Simulation summary

Compound  Symmetry  System  Method  Result  experiment
ordered GaSe₀.₇₅S₀.₂₅  Cm, #8  -  PBEsol+D3(BJ)  computed smallest direct gap 1.021 eV  -
Pb₅S₂SeTe₂  I4mm, #107  +2.4% biaxial strain in the (110) plane  HSEsol  computed smallest direct gap 0.972 eV  -
KMgBiCl₆  P312, #149  at 3 GPa  DFT-HSE06  mean electron mass 1.12 electron masses  -
Mg₂Ni₂Si₃  C2/m, #12  +2% uniaxial strain along [100]  DFT-PBEsol  density of states within about 0.2 eV of the Fermi level 0.300 states/eV per atom; energy relative to the unstrained cell 2.880 meV/atom; uniaxial stress, positive in tension 3.342 GPa  -
beta-SnS  Cmcm, #63  +2% biaxial strain in the (010) plane, other dimensions held  optB88-vdW  hole mass (harmonic mean over directions) 0.163 m_e; energy relative to the unstrained cell 7.543 meV/atom; mean in-plane stress, positive in tension 2.239 GPa  unstrained SnS (orthorhombic, Pnma): hole mass 0.95 m_e (density-of-states)
CaSn₂S₃  P3̄m1, #164  -  DFT-r2SCAN  elastic constant C13 44.37 GPa; elastic constant C33 94.02 GPa; elastic constant C44 47.17 GPa; Poisson's ratio (Hill average) 0.261; longitudinal speed of sound in a polycrystal 4.980 km/s; transverse speed of sound in a polycrystal 2.833 km/s  -
Ba5Sn  P4/mmm  -  HSEsol  density of states within about 0.2 eV of the Fermi level 0.984 states/eV per atom  -
Ti₃MoPb₂  Cmmm, #65  -  DFT-HSE06  computed band gap 0.0 eV  -